Simulation summary

GaCrV2O6 [R3] / r2SCAN+U / mean atomic volume 9.9 A^3/atom